formula, case, functional, remark, result
reaction Ni(iPr-amd)2* → Ni(iPr-amd)* + iPr-amd* on Ni/Si-terminated NiSi(111) precovered with 3.9 CH3 per nm², "1.54 nm² cell, iPr-amd: N,N'-diisopropylacetamidinate", harmonic transition-state theory on RPBE//rev-vdW-DF2, "an adsorbed state may be short-lived; the surface itself rearranges; the layer rearranges into a higher form than its reference, and a lower one may exist; a lower path may have been missed; may be too fast, as any rise to the separated fragments isn't counted; the reactant is unbound in this method, so this means little", log10 k_f(200 °C) in s⁻¹ -18.9; log10 k_f(300 °C) in s⁻¹ -14.2; log10 k_f(400 °C) in s⁻¹ -11.0
the reaction CO* → C* + O* on Ir(211) precovered with 9.1 CO per nm², 1.09 nm² cell, harmonic transition-state theory on optB88-vdW//rev-vdW-DF2, the same calculation in rev-vdW-DF2 missed its lab check on clean surfaces' barriers, "log10 k_f(200 °C) in s⁻¹ -17.0; log10 k_f(300 °C) in s⁻¹ -11.8; log10 k_f(400 °C) in s⁻¹ -8.2; common logarithm of the rate constant of the back reaction in s⁻¹ per site, at 300 °C and unit coverages 4.2; log10(reaction probability per collision from the gas) at 300 °C, site blocking by the layer ignored -14.8"
reaction H2O* + O* → 2 OH* on Al/Co-terminated CoAl(110) precovered with 6.6 AlCl per nm², surface cell area 0.91 nm², harmonic transition-state theory on optB88-vdW//rev-vdW-DF2, the same calculation in rev-vdW-DF2 missed its lab check on clean surfaces' barriers; an adsorbed state may be short-lived, "common logarithm of the rate constant of the forward reaction in s⁻¹ per site, at 200 °C and unit coverages 11.3; common logarithm of the rate constant of the forward reaction in s⁻¹ per site, at 300 °C and unit coverages 11.5; common logarithm of the rate constant of the forward reaction in s⁻¹ per site, at 400 °C and unit coverages 11.5"
the reaction H2* → 2 H* on Ru(10-15) precovered with 2.4 Me-amd per nm², "1.69 nm² cell, Me-amd: N,N'-dimethylacetamidinate", harmonic transition-state theory on RPBE//rev-vdW-DF2, an adsorbed state may be short-lived; it may split as it lands, log10 k_f(200 °C) in s⁻¹ 5.8; log10 k_f(300 °C) in s⁻¹ 7.1; log10 k_f(400 °C) in s⁻¹ 8.0
the reaction MoBr2* + H* → MoBr* + HBr* on Si-terminated hexagonal MoSi2(10-11), -, harmonic transition-state theory on rev-vdW-DF2, this method missed its lab check on barriers, "common logarithm of the rate constant of the forward reaction in s⁻¹ per site, at 200 °C and unit coverages -0.3; common logarithm of the rate constant of the forward reaction in s⁻¹ per site, at 300 °C and unit coverages 2.1; common logarithm of the rate constant of the forward reaction in s⁻¹ per site, at 400 °C and unit coverages 3.8; common logarithm of the rate constant of the back reaction in s⁻¹ per site, at 300 °C and unit coverages 11.9"
the reaction Si2H6* → SiH3SiH2* + H* on Mo(321) precovered with 5.4 Si per nm², 1.11 nm² cell, harmonic transition-state theory on r2SCAN+rVV10//rev-vdW-DF2, the same calculation in rev-vdW-DF2 missed its lab check on clean surfaces' barriers; an adsorbate has partly split; it may split as it lands, log10 k_f(200 °C) in s⁻¹ 11.6; log10 k_f(300 °C) in s⁻¹ 11.9; log10 k_f(400 °C) in s⁻¹ 12.1
the reaction Rh(CH2CHCH2)(CO)2* → Rh(CH2CHCH2)(CO)* + CO* on Al/Rh-terminated RhAl(110) precovered with 5.9 CH3 per nm², 1.01 nm² cell, harmonic transition-state theory on RPBE//rev-vdW-DF2, "the saddle has no imaginary mode on a rigid slab; may be too fast, as any rise to the separated fragments isn't counted; the reactant is unbound in this method, so this means little", log10 k_f(200 °C) in s⁻¹ 9.3; log10 k_f(300 °C) in s⁻¹ 9.9; log10 k_f(400 °C) in s⁻¹ 10.3
reaction Al(CH3CH(CH2)CH3)2(acac)* → Al(CH3CH(CH2)CH3)(acac)* + CH3CH(CH2)CH3* on Al-terminated NiAl(100), acac: acetylacetonate, harmonic transition-state theory on rev-vdW-DF2, this method missed its lab check on barriers, "log10 k_f(200 °C) in s⁻¹ 8.0; log10 k_f(300 °C) in s⁻¹ 8.8; log10 k_f(400 °C) in s⁻¹ 9.4; common logarithm of the rate constant of the back reaction in s⁻¹ per site, at 300 °C and unit coverages 2.0; log10 γ at 300 °C, γ = reaction probability per gas-surface collision 0.0"
TiF₄* → TiF₃* + F* on Si-terminated C54-TiSi₂(111) with preadsorbed CH₃ at 8.8 nm⁻², surface cell area 1.36 nm², harmonic transition-state theory on rev-vdW-DF2, "this method missed its lab check on clean surfaces' barriers; the surface itself rearranges; the layer rearranges into a higher form than its reference, and a lower one may exist; may include a further rebuilding of the surface; DFT didn't follow the whole path; may be too fast, as any rise to the separated fragments isn't counted", "log10 k_f(200 °C) in s⁻¹ -3.7; log10 k_f(300 °C) in s⁻¹ -1.3; log10 k_f(400 °C) in s⁻¹ 0.5; log10(reaction probability per collision from the gas) at 300 °C, site blocking by the layer ignored -13.9"
elementary step CH₃CH₂I* → C₂H₅* + I* on Rh(111) precovered with 1.9 cyclopentadienyl groups per nm², surface cell area 1.57 nm², harmonic transition-state theory on optB88-vdW//rev-vdW-DF2, the same calculation in rev-vdW-DF2 missed its lab check on clean surfaces' barriers, "log10 k_f(200 °C) in s⁻¹ 9.7; log10 k_f(300 °C) in s⁻¹ 10.3; log10 k_f(400 °C) in s⁻¹ 10.7; common logarithm of the rate constant of the back reaction in s⁻¹ per site, at 300 °C and unit coverages -1.9"
bond-breaking step that turns adsorbed RuCl(CO)₃ into adsorbed Ru(CO)₃ plus chlorine adatom on Al/Ru-terminated RuAl(110), -, harmonic transition-state theory on rev-vdW-DF2, this method missed its lab check on barriers, "log10 k_f(200 °C) in s⁻¹ 9.0; log10 k_f(300 °C) in s⁻¹ 9.9; log10 k_f(400 °C) in s⁻¹ 10.5; common logarithm of the rate constant of the back reaction in s⁻¹ per site, at 300 °C and unit coverages 10.6"
reaction HCN* → CN* + H* on Al-terminated D023-ZrAl₃(110), -, harmonic transition-state theory on optB88-vdW//rev-vdW-DF2, the same calculation in rev-vdW-DF2 missed its lab check on barriers, "log10 k_f(200 °C) in s⁻¹ 3.4; log10 k_f(300 °C) in s⁻¹ 5.1; log10 k_f(400 °C) in s⁻¹ 6.4; common logarithm of the rate constant of the back reaction in s⁻¹ per site, at 300 °C and unit coverages 5.8; log10 γ at 300 °C, γ = reaction probability per gas-surface collision 0.0"
"transfer of the CH₃NC(CH₃)NCH₂ ligand from adsorbed Cu(CH₃NC(CH₃)NCH₂) to the Cu(111) surface, giving Cu* and CH₃NC(CH₃)NCH₂*", -, harmonic transition-state theory on rev-vdW-DF2, this method missed its lab check on barriers, "log10 k_f(200 °C) in s⁻¹ 9.0; log10 k_f(300 °C) in s⁻¹ 9.5; log10 k_f(400 °C) in s⁻¹ 9.9; common logarithm of the rate constant of the back reaction in s⁻¹ per site, at 300 °C and unit coverages 10.4"
the reaction Co(CO)3(NO)* → Co(CO)2(NO)* + CO* on Si-terminated CoSi2(111) precovered with 5.4 CH3 per nm², 1.12 nm² cell, harmonic transition-state theory on RPBE//rev-vdW-DF2, "the surface itself rearranges; may be too fast, as any rise to the separated fragments isn't counted; the reactant is unbound in this method, so this means little", log10 k_f(200 °C) in s⁻¹ 2.9; log10 k_f(300 °C) in s⁻¹ 4.5; log10 k_f(400 °C) in s⁻¹ 5.6
reaction Al(CH3CH(CH2)CH3)2(dmap)* → Al(CH3CH(CH2)CH3)(dmap)* + CH3CH(CH2)CH3* on Al/Cu-terminated η2-CuAl(001) (axes b < c < a), dmap: 1-dimethylamino-2-propoxide, harmonic transition-state theory on rev-vdW-DF2, this method missed its lab check on barriers, "log10 k_f(200 °C) in s⁻¹ 9.8; log10 k_f(300 °C) in s⁻¹ 10.3; log10 k_f(400 °C) in s⁻¹ 10.7; common logarithm of the rate constant of the back reaction in s⁻¹ per site, at 300 °C and unit coverages 6.9; log10 γ at 300 °C, γ = reaction probability per gas-surface collision 0.0"
the reaction Sc(Me-amd)3* → Sc(CH3NC(CH3)NCH2)(Me-amd)2* + H* on Al/Sc-terminated Al3Sc(111) precovered with 2.5 CH3CH(CH2)CH3 per nm², "2.03 nm² cell, Me-amd: N,N'-dimethylacetamidinate", harmonic transition-state theory on RPBE//rev-vdW-DF2, "may be too fast, as any rise to the separated fragments isn't counted; the reactant is unbound in this method, so this means little", log10 k_f(200 °C) in s⁻¹ 4.6; log10 k_f(300 °C) in s⁻¹ 6.1; log10 k_f(400 °C) in s⁻¹ 7.2
reaction Ti(N(CH3)2)2Cl2* → Ti(N(CH3)2)Cl2* + N(CH3)2* on Al-terminated γ-TiAl(110) precovered with 17.5 Al per nm², surface cell area 1.37 nm², harmonic transition-state theory on rev-vdW-DF2, "this method missed its lab check on clean surfaces' barriers; may be too fast, as any rise to the separated fragments isn't counted", "log10 k_f(200 °C) in s⁻¹ 9.5; log10 k_f(300 °C) in s⁻¹ 10.3; log10 k_f(400 °C) in s⁻¹ 10.8; log10 γ at 300 °C, γ = reaction probability per gas-surface collision 0.0"
reaction AlI₂* + CuI* → AlI₃* + Cu* on Al/Cu-terminated θ-CuAl₂(101), -, harmonic transition-state theory on rev-vdW-DF2, "this method missed its lab check on barriers; a lower path, on which other bonds change too, may exist; only an estimate, as no saddle converged", "common logarithm of the rate constant of the forward reaction in s⁻¹ per site, at 200 °C and unit coverages 8.4; common logarithm of the rate constant of the forward reaction in s⁻¹ per site, at 300 °C and unit coverages 9.1; common logarithm of the rate constant of the forward reaction in s⁻¹ per site, at 400 °C and unit coverages 9.6; common logarithm of the rate constant of the back reaction in s⁻¹ per site, at 300 °C and unit coverages 9.1"
bimolecular surface reaction of WO₂Cl₂ and Si(CH₃)₃ adsorbates to WO₂Cl and SiCl(CH₃)₃ adsorbates on the (110) face of tungsten, -, harmonic transition-state theory on r2SCAN+rVV10//rev-vdW-DF2, the same calculation in rev-vdW-DF2 missed its lab check on barriers; a pose with a barely broken bond is lower; an earlier saddle may be higher, "common logarithm of the rate constant of the forward reaction in s⁻¹ per site, at 200 °C and unit coverages -6.7; common logarithm of the rate constant of the forward reaction in s⁻¹ per site, at 300 °C and unit coverages -3.0; common logarithm of the rate constant of the forward reaction in s⁻¹ per site, at 400 °C and unit coverages -0.4"
"H₂O* → OH* + H* on O-precovered, Si-terminated tetragonal WSi₂(112) (14.5 O/nm²)", surface cell area 1.24 nm², harmonic transition-state theory on r2SCAN+rVV10//rev-vdW-DF2, "the same calculation in rev-vdW-DF2 missed its lab check on clean surfaces' barriers; the surface itself rearranges; the layer rearranges into a higher form than its reference, and a lower one may exist; the layer has a lower arrangement that the search missed; may include a further rebuilding of the surface; only an estimate, as no saddle converged", log10 k_f(200 °C) in s⁻¹ 2.0; log10 k_f(300 °C) in s⁻¹ 4.0; log10 k_f(400 °C) in s⁻¹ 5.4
reaction H2* → 2 H* on Al/Ir-terminated IrAl(110) precovered with 3.9 Al per nm², surface cell area 1.02 nm², harmonic transition-state theory on rev-vdW-DF2, this method missed its lab check on clean surfaces' barriers, "log10 k_f(200 °C) in s⁻¹ -1.6; log10 k_f(300 °C) in s⁻¹ 0.3; log10 k_f(400 °C) in s⁻¹ 1.7; common logarithm of the rate constant of the back reaction in s⁻¹ per site, at 300 °C and unit coverages -7.6; log10 γ at 300 °C, γ = reaction probability per gas-surface collision -11.4"
the reaction SiHCl3* → SiCl3* + H* on Si-terminated MnP-type RhSi(011) (axes b < a < c) precovered with 3.8 PF3 per nm², 1.58 nm² cell, harmonic transition-state theory on r2SCAN+rVV10//rev-vdW-DF2, "the same calculation in rev-vdW-DF2 missed its lab check on clean surfaces' barriers; may be too fast, as any rise to the separated fragments isn't counted", "log10 k_f(200 °C) in s⁻¹ 9.4; log10 k_f(300 °C) in s⁻¹ 9.7; log10 k_f(400 °C) in s⁻¹ 10.0; log10(reaction probability per collision from the gas) at 300 °C, site blocking by the layer ignored -2.7"
the reaction Ta(CH3)3Cl2* → Ta(CH3)2Cl2* + CH3* on Si-terminated TaSi2(10-12) precovered with 11.8 Si per nm², 1.53 nm² cell, harmonic transition-state theory on rev-vdW-DF2, "this method missed its lab check on clean surfaces' barriers; the surface itself rearranges; no saddle, as the path falls straight to the products; may be too fast, as any rise to the separated fragments isn't counted; further bonds break past the saddle", "log10 k_f(200 °C) in s⁻¹ 10.3; log10 k_f(300 °C) in s⁻¹ 10.4; log10 k_f(400 °C) in s⁻¹ 10.4; log10 γ at 300 °C, γ = reaction probability per gas-surface collision -1.4"